DFT results

When Mo6NbTaTi (P312) is calculated with TM, the volume per atom is 16 Å^3/atom.